Computed values

crystal  symmetry  case  theory  result
CuNiLa₂Si₄  Amm2  -  r2SCAN+rVV10  DOS within ~0.4 eV of E_F 0.295 states/eV per atom
Ti₄HfN₄  I4/m  Bi-on-Ti substitution (Bi_Ti), 1 in 16  HSE  DOS within ~0.4 eV of E_F 0.329 states/eV per atom
Ni₂PdSc  P4/mmm  -  GGA-PBEsol  DOS within ~0.4 eV of E_F 0.933 states/eV per atom; largest atomic spin magnetic moment 0.233 μ_B
YLaSbO₂  I4mm  -  LDA  DOS within ~0.4 eV of E_F 0.165 states/eV per atom
CuAu I  -  Be-on-Cu substitution (Be_Cu), 1 in 16  GGA-PBEsol  DOS within ~0.4 eV of E_F 0.297 states/eV per atom
WSi₅C₆  Pmm2  neutral C monovacancy (V_C) (site 2 of 4), 48-atom cell  r²SCAN  DOS within ~0.4 eV of E_F 0.213 states/eV per atom
ZrHfAs₂S₂  C2  Ge-on-As substitution (Ge_As), 1 in 10  GGA-PBEsol  DOS within ~0.4 eV of E_F 0.203 states/eV per atom
YZnGa5  P4/mmm  neutral Y interstitial, 28-atom cell  GGA-PBEsol  DOS within ~0.4 eV of E_F 0.339 states/eV per atom
BiMoTi₂  P4/mmm  Mn-on-Ti substitution (Mn_Ti), 1 in 16  r²SCAN  DOS within ~0.4 eV of E_F 0.659 states/eV per atom; spin polarisation in the vicinity of the Fermi level 1.28 %; net spin magnetisation per cell 2.986 μ_B; largest atomic spin magnetic moment 3.676 μ_B
LaYInGa  P4mm  neutral La-on-Y antisite, 32-atom cell  LDA  DOS within ~0.4 eV of E_F 0.626 states/eV per atom
Sn₃TaS₄Se₄  Pm  -  rVV10  DOS within ~0.4 eV of E_F 0.268 states/eV per atom
Sc₃P₂  Pnma  -  r2SCAN+D3(BJ)-ATM  DOS within ~0.4 eV of E_F 0.669 states/eV per atom
B20 AlPd  -  Mg-on-Pd substitution (Mg_Pd), 12.5% Mg  r²SCAN  DOS within ~0.4 eV of E_F 0.201 states/eV per atom
Pt₂CaO₄  P4₂/mmc  neutral N interstitial defect (Nᵢ), 28-atom cell  mBEEF  DOS within ~0.4 eV of E_F 0.387 states/eV per atom
ordered Sn₀.₅Ge₀.₅  Cm  -  HSE  DOS within ~0.4 eV of E_F 0.043 states/eV per atom
B₃N₂As  P3m1  neutral B-on-As antisite defect (B_As) (site 2 of 2), 48-atom cell  r²SCAN  DOS within ~0.4 eV of E_F 0.044 states/eV per atom